BiCrAsO6 in C2 / hybrid DFT (HSE06) / calculated band gap E$_g$ 1.8 eV
Ba$_2$In$_2$As$_3$ in C2/m, No. 12 / r2SCAN+rVV10 / average volume of barium atoms by Bader partitioning 28.5 Å3 / average volume of indium atoms by Bader partitioning 24.5 Å3 / average volume of arsenic atoms by Bader partitioning 35.5 Å3
La3NpO4Cl4 in P4mm / r2SCAN+U / energy above the convex hull 2 meV/atom / mass density 6.13 g cm⁻³
CsCO2N5 in C2/c / DFT (r2SCAN) / bulk elastic modulus 15 GPa
Ni$_2$V$_8$O$_{15}$ in C2/c, No. 15 / r2SCAN+U / total magnetic moment per atom 0.4 Bohr magnetons per atom
LaNi$_2$Rh in R$\bar{3}$m, No. 166 / DFT (r2SCAN) / per-atom electron population of the occupied La(5d) states 2.4 / centroid of the occupied La 5d PDOS (E$_F$ = 0) -2.81 eV / per-atom electron population of the occupied La(4f) states 0.3 / centroid of the occupied La 4f PDOS (E$_F$ = 0) -1.87 eV / per-atom electron population of the occupied Ni(3d) states 8.8 / centroid of the occupied Ni 3d PDOS (E$_F$ = 0) -1.83 eV
TiNb$_5$Ir$_2$ in P$\bar{4}$m2, No. 115 / DFT (r2SCAN) / bulk elastic modulus 227 GPa
RbBaCrS4 in P21/m / r2SCAN+rVV10 / average partial charge on rubidium by Bader partitioning 0.84 e / average partial charge on barium by Bader partitioning 1.48 e / average partial charge on chromium by Bader partitioning 1.35 e / average partial charge on sulfur by Bader partitioning -0.92 e
Nb$_6$CrRu in I4/mmm, No. 139 / DFT (r2SCAN) / ħω_p 6.23 eV / √⟨v_F²⟩ 6.33 ×10⁵ m/s / product of resistivity and mean free path 8.50 ×10⁻¹⁶ Ω m² / smallest intraband plasma frequency 4.67 eV / max. plasma freq. 6.87 eV / best-axis ρλ 7.05 ×10⁻¹⁶ Ω m²
Ge(BF$_4$)$_2$ in C2/m, No. 12 / r2SCAN+rVV10 (remark: elastically unstable) / second-order elastic constant C$_{44}$ 8.0 GPa / second-order elastic constant C$_{55}$ 26.2 GPa / second-order elastic constant C$_{66}$ 6.3 GPa / second-order elastic constant C$_{15}$ -7.6 GPa / second-order elastic constant C$_{25}$ -14.2 GPa / second-order elastic constant C$_{35}$ -5.3 GPa
BiInO$_3$ in R3c, No. 161 / r2SCAN shifted to the HSE06 gap / ordinary refractive index at 589 nm 2.36 / index of refraction along c at a wavelength of 589 nm 2.29
ScMgAu$_4$Al$_2$ in R$\bar{3}$m, No. 166 / DFT (r2SCAN) / bulk elastic modulus 119 GPa
NaNbO3 in R3c / DFT (r2SCAN) / average volume of sodium atoms by Bader partitioning 8.1 Å3 / average volume of niobium atoms by Bader partitioning 9.1 Å3 / average volume of oxygen atoms by Bader partitioning 14.2 Å3
Re$_3$Fe$_2$ in P4$_1$32, No. 213 / DFT (r2SCAN) / density of states at the Fermi level with spin-orbit coupling 0.83 per eV per atom
Ba2CaPaO6 in P21/c / DFT (r2SCAN) / magnetic moment on the protactinium atom 0.06 μB
ScPt$_2$Zn$_2$ in P2$_1$/m, No. 11 / DFT (r2SCAN) / ħω_p 4.66 eV / √⟨v_F²⟩ 5.85 ×10⁵ m/s / product of resistivity and mean free path 14.1 ×10⁻¹⁶ Ω m² / smallest intraband plasma frequency 3.84 eV / max. plasma freq. 5.48 eV / best-axis ρλ 10.6 ×10⁻¹⁶ Ω m²
KAgRhF6 in P312 / DFT (r2SCAN) / average spin moment per Rh atom including induced moments 1 μB
Ce$_4$Pu$_3$O$_{12}$ in P$\bar{1}$, No. 2 / r2SCAN+U / total magnetic moment per atom 0.8 Bohr magnetons per atom
Mg$_2$FeTa$_2$O$_8$ in C2/c, No. 15 / r2SCAN+U / formation enthalpy -2.9 eV atom⁻¹
LaPtAl in Pnma / DFT (r2SCAN) / V/N 22 Å³/atom
ZrS$_2$ in Fd$\bar{3}$m, No. 227 / r2SCAN with spin–orbit coupling / r2SCAN band gap with spin-orbit coupling 0.76 eV [measured: ZrS2 (P-3m1): band gap 1.82 eV]
Cs$_2$ZnFe$_3$F$_{12}$ in C2/m, No. 12 / r2SCAN+U / saturation magnetization 0.16 T
V2CoIrGe2 in Pm / DFT (r2SCAN) / second-order elastic constant C$_{44}$ 80.1 GPa / second-order elastic constant C$_{55}$ 79.3 GPa / second-order elastic constant C$_{66}$ 84.3 GPa / second-order elastic constant C$_{15}$ -11.7 GPa / second-order elastic constant C$_{25}$ 15.7 GPa / second-order elastic constant C$_{35}$ 2.7 GPa
Cs$_2$CdCl$_3$F in Immm, No. 71 / r2SCAN+rVV10 / conduction-band effective mass 0.50 m_0